DFT results

r2SCAN+rVV10 gives CaNdMg4Sb4 [P-3m1] a mean atomic volume of 28.0 Å³/atom.